Simulation summary

Mo [Im-3m, no. 229], ordered alloy with Pd on 1 of 16 Mo sites, Mo15Pd cell in Pm-3m, no net charge, uniaxial-stress tension in [100], other stress components zero; DFT-r2SCAN; separation of the neighboring molybdenum atoms pulled apart most under tensile loading to 0% strain: 3.194 Å; separation of the neighboring molybdenum atoms pulled apart most under tensile loading to 1% strain: 3.231 Å; separation of the neighboring molybdenum atoms pulled apart most under tensile loading to 2.5% strain: 3.286 Å; separation of the neighboring molybdenum atoms pulled apart most under tensile loading to 5% strain: 3.378 Å; separation of the neighboring molybdenum atoms pulled apart most under tensile loading to 7.5% strain: 3.472 Å; separation of the neighboring molybdenum atoms pulled apart most under tensile loading to 10% strain: 3.567 Å